Computed values

MgScSe2I (I-4m2) by PET-MAD-S 1.6+D3(BJ) (machine-learned potential) -> C44 13.29 GPa, ν (Hill average) 0.348, speed of sound (longitudinal, polycrystalline) 4.022 km/s, polycrystalline transverse sound velocity 1.940 km/s, θD from the mean sound velocity 211.4 K